* BaAlGaO3F2 (P-62c): GGA-PBEsol hole effective mass mh* harmonically averaged over directions 1.880 m0